PtGa(11-20) surface (P63/mmc, No. 194) by r2SCAN meta-GGA => surface energy 1.27 J/m²
Cu Σ5(310) STGB with Zr segregation by DFT (PBE) => work of separation 3.25 J/m², segregation energy -1.80 eV per solute, segregation energy of the least bound solute -1.80 eV, boundary expansion 1.11 Å
trisodium orthovanadate (Pnma, No. 62) by r2SCAN meta-GGA => calculated band gap 4.07 eV
HfO2: monoclinic HfO2 with 1 C, 1 N and 1 H added, and 1 O removed, structure 05b69b by our DFT code (PBEsol) => energy from the start -1.20 eV
HO-Si-NH-Si(NH)-OCH3 dimer structure at ε = −1% by VASP (PBE, initial state) => O 1s shift -0.24 eV, Si 2p shift of the right atom 0.78 eV
PdSn7F32 (P4/mmm) by optB86b-vdW => energy of formation -2.30 eV per atom
GaAs: GaAs with 2 N and 1 H added, and 2 As and 1 Ga removed, in charge state −2, structure c4ce78 by our DFT code (PBEsol) => energy from the start 2.72 eV
Ti3Ge3Sb2S(0 0 1) surface (Cmme, No. 67) by r2SCAN meta-GGA => surface energy 0.61 J/m²
Si: the Si(001) surface with 2 F added, structure 988f36 by our DFT code (PBEsol) => energy from the start 1.14 eV
ATO-type SiGeO4 with 12 CF2 bridges by our DFT code (PBE-D4) => stiffness under even strain 36.9 GPa, static permittivity 4.53, density 2.80 g/cm³
Sc2Hf (P-6m2) by r2SCAN meta-GGA => volume 23.3 Å³ per atom
WS2: monolayer WS2 with 4 O added and 1 S removed, structure 87910e by our DFT code (PBEsol) => energy from the start -5.06 eV
Na–O in Al6Ga30N36 by VASP (PBE+U) => level above the valence edge 1.285 eV, barrier to hole capture 0.463 eV, log10 of the hole capture coefficient -9.26 cm³/s, radiative electron capture coefficient 0.125 10⁻¹³ cm³/s
CaAuSi (P-6m2), (11-21) surface by r2SCAN meta-GGA => work function 3.67 eV
BiIrWO6 (P21/c, No. 14) by r2SCAN meta-GGA => density 9.93 g/cm³, energy above competing phases 79 meV/atom, cohesive energy 5.42 eV/atom
TlSe (Fm-3m) by DFT (PBE) => net moment 0.00 μB per atom